Calculated properties

Within r2SCAN+rVV10, the reaction MoCl5 → MoCl4* + Cl* at a full inhibitor layer of pyridine (bound by pyridine → C5H4N* + ½ H2; 4.7 per nm²) on bare copper(111) (1.48 nm² cell) (remark: not checked against measurements; from a constrained structure, not a true saddle; the inhibitors move aside, over an unknown barrier; the top may be a constrained point on the way into the layer) is found to have a saddle-point energy relative to the isolated reactants of -1.44 eV and a ΔE_TS, inhibited minus uninhibited surface, each at its best site of 2.13 eV. S in an interstitial position in cubic molybdenum (Im-3m) was studied in LAK + defect scattering theory, where its specific residual resistivity (dilute limit) equals 13.0 μΩ cm per at.%. Zn incorporated on the Si sublattice in zinc-blende Si0.5Ge0.5 (an ordered alloy, in its lowest form at each charge) was studied in DD-r2SCAN (remark: not checked against measurements), where its (-2/-1) level relative to the valence band maximum equals 0.39 eV, its ∂(ε(-1/-2) − E_VBM)/∂P equals 1 meV/GPa and its pressure coefficient of the (-1/-2) transition level relative to the conduction band, as depth below the CBM equals -18 meV/GPa. Within rev-vdW-DF2, the dissociation step *NH2NH → *NH2 + *NH on the (10-15) facet of Ru is found to have a N–N distance at the transition state (breaking bond) of 1.97 angstrom, a magnitude of the TS imaginary frequency with the slab atoms held fixed of 433 1/cm, a Bader charge on the adsorbate in the transition state (net) of -0.58 e and a zero-point vibrational energy correction to the forward reaction barrier of -0.13 eV. Within r2SCAN-D4//ωB97X-D3(BJ), the gas-phase dissociative ionization e⁻ + CH2=CMeCOOMe → CH3C(CH2)CO2 + CH3⁺ + 2 e⁻ (parent molecule: methyl methacrylate) is found to have a minimum energy thermochemically required for the reaction at 0 K of 13.34 eV. Ru adatom on porous free-standing graphene lacking one six-atom ring, with 6 in-plane O atoms taking the place of the rim atoms (where it lands) was studied in r2SCAN+rVV10 (remark: this method missed its lab check), where its out-of-plane distance from the centre plane of the sheet equals 0.04 angstrom. H + AlH(CH3)2 → H2 + AlH(CH2)(CH3) (abstraction, gas phase) was studied in PBE0-D3(BJ)//ωB97X-D3(BJ), where its molar reaction enthalpy Δ_rH at T = 298 K equals -16.1 kJ/mol. Within r2SCAN-D4//rev-vdW-DF2, gaseous SnCl2 in the saturated vapor over solid SnCl2 (chain structure, space group Pnma, 4 formula units per primitive cell) (remark: the same calculation in rev-vdW-DF2 missed its lab check on differences between like compounds; melting and decomposition are ignored; the crystal's vibrations may need more k-points) is found to have an amount fraction at the temperature at which the equilibrium vapour pressure is 1 Torr of 0.46. Within ωB97M-V//r2SCAN+rVV10, the reaction Zn* + 2 F* + NH3(g) → Zn vacancy + ZnF(NH2)(g) + HF(g) at a top Zn atom (originally bonded to 4 F and 1 O) on fluorinated wurtzite ZnO(10-10), with 11.9 F per nm² (1.34 nm² cell) (remark: r2SCAN+rVV10 missed its lab check on which materials etch; the surface is metastable, as it has a lower form) is found to have an overall reaction energy, normalised to the number of atoms removed of 3.13 eV. Sr incorporated on the Hf sublattice adjacent to H in an interstitial position in monoclinic hafnium(IV) oxide (P2_1/c) (net spin 1 μB at charge -2 and 0 μB at charge -3) was studied in HISS (remark: one charge is never the lowest (negative U); the pair isn't bound at some charges; one vibration describes it poorly; such barriers missed their lab check, and real ones can be far lower), where its E_b,n (classical, CC diagram, q = -2 before capture) equals 0.11 eV and its nonradiative electron capture barrier in the Marcus approximation, charge state -2 before capture equals 0.13 eV. Within r2SCAN+rVV10, HfCp2Cl2 adsorbed on TiN(111), with a full layer of O in the places of the next N, and H on one O in three (coverage 1.08 per nm², intact) (remark: an idealized termination) is found to have a total Bader charge summed over the adsorbate atoms, net of nuclear charge of 0.04 e and a Δφ upon adsorption of 0.38 eV. Cd at the (11-21)[1-100] symmetric tilt grain boundary in hcp Ti (one solute atom per 0.74 nm²) was studied in GGA-PBEsol (remark: only its sign in r2SCAN was checked against measurements; the host has moments that may be an artifact), where its Δ(2γ_int) per solute atom in the Rice-Wang model, solute in the as-cleaved position (negative = embrittling) equals -0.92 eV.